Compound; Symmetry; System; Method; Enthalpy of formation [eV/atom]; measured
Mo3C2; Pmn2_1; spin-unpolarized; r2SCAN; -0.04; Mo3C2 (phase not stated): formation enthalpy = -64 kJ/mol